Simulation summary

TaTiRu4Rh2 (P4/mmm) by DFT-HSE06 (remark: doubtful: it includes the strain energy of another functional's geometry) → energy of formation -0.42 eV per atom
LaGa2Si2 (P-3m1, #164) by HSEsol+SOC → density of states within about 0.2 eV of the Fermi level 0.301 states/eV per atom